Calculated properties

F$\bar{4}$3m NdPdBi(110) covered by Pa$\bar{3}$ CuS$_2$(110) by r²SCAN+rVV10 (remark: this method failed a lab check: work of separation) -> interface separation energy 2.03 J/m²
Im-3m Na(100) on Pm-3m LaMg(100) by r²SCAN+rVV10 -> interface separation energy 0.765 J/m², shortest film–substrate distance 3.24 angstrom, work function of the film minus that of the substrate -0.825 eV
I$\bar{4}$2d AgAlTe$_2$(110) covered by P$\bar{3}$m1 Pr$_2$O$_3$(01$\bar{1}$1) by r²SCAN+rVV10 -> interface separation energy 1.00 J/m², shortest film–substrate distance 1.74 angstrom, interfacial dipole -1.56 eV
Fm-3m LaTe(100) on Fm-3m Cu(111), fit 2 by r²SCAN+rVV10 -> interface separation energy 1.63 J/m², shortest film–substrate distance 2.72 angstrom, work function of the film minus that of the substrate -2.04 eV
F$\bar{4}$3m TiNiSn(110) covered by P4/mmm TiAl(110) by r²SCAN+rVV10 (remark: this method failed a lab check: work of separation) -> interface separation energy 2.99 J/m²
P4/mmm MnPd(110) covered by C2/m CoGe(001) by r²SCAN+rVV10 -> interface separation energy 3.41 J/m², shortest film–substrate distance 2.39 angstrom, work function of the film minus that of the substrate -0.173 eV
Fm-3m SrSe(100) on I-42d AgAlSe2(101) by r²SCAN+rVV10 -> interface separation energy 0.450 J/m², shortest film–substrate distance 2.43 angstrom, interfacial dipole -0.946 eV
P6222 NbSi2(0001) on Fm-3m Rb2SnCl6(111) by r²SCAN+rVV10 (remark: this method failed a lab check: work of separation) -> interface separation energy 1.03 J/m²
F$\bar{4}$3m GaSb(110) covered by P6$_3$mc KSnAs(10$\bar{1}$0) by r²SCAN+rVV10 -> interface separation energy 0.577 J/m², shortest film–substrate distance 2.71 angstrom, interfacial dipole -1.52 eV
Pbcn W$_2$C(101) covered by P2$_1$/m Ir$_4$Si$_5$(001) by r²SCAN+rVV10 -> interface separation energy 4.52 J/m², shortest film–substrate distance 2.36 angstrom, work function of the film minus that of the substrate 0.461 eV
RbLaS2(0001) on CaWO4(112) by r²SCAN+rVV10 -> interface separation energy 0.211 J/m², shortest film–substrate distance 2.71 angstrom, interfacial dipole -0.888 eV
F-43m AlP(100) on R-3m RbNdS2(10-14), fit 2 by r²SCAN+rVV10 -> interface separation energy 0.339 J/m², shortest film–substrate distance 2.14 angstrom, interfacial dipole 1.53 eV
I4$_1$/amd HfSiO$_4$(100) covered by Pnnm PtGe$_2$(101) by r²SCAN+rVV10 (remark: this method failed a lab check: work of separation) -> interface separation energy 0.863 J/m²
P6$_3$/mmc Zr(10$\bar{1}$0) covered by P2$_1$/m MoTe$_2$(001) by r²SCAN+rVV10 -> interface separation energy 1.86 J/m², shortest film–substrate distance 2.82 angstrom, work function of the film minus that of the substrate 0.824 eV
R-3m RbLuS2(10-14) on Pm-3m KZnF3(110) by r²SCAN+rVV10 -> interface separation energy 0.672 J/m², shortest film–substrate distance 2.15 angstrom, interfacial dipole 0.0358 eV
R$\bar{3}$c LaAlO$_3$(10$\bar{1}$4) covered by Im$\bar{3}$m Ta(110) by r²SCAN+rVV10 (remark: this method failed a lab check: work of separation) -> interface separation energy 2.24 J/m²